Compound, Symmetry, Functional, Interband ε_2 at 0.5 eV, Interband ε_2 at 0.75 eV, Interband ε_2 at 1 eV, Interband ε_2 at 1.25 eV, Interband ε_2 at 1.5 eV, Interband ε_2 at 2 eV
tetragonal Ga3AuPd4Ca2, P-4m2, DFT (r2SCAN), 77, 55, 37, 31, 21, 13